We ran HSE03+SOC on rhombohedral potassium lutetium niobium oxide (KLu2NbO6) [R3] and found that its V/N is 14.1 Å³/atom.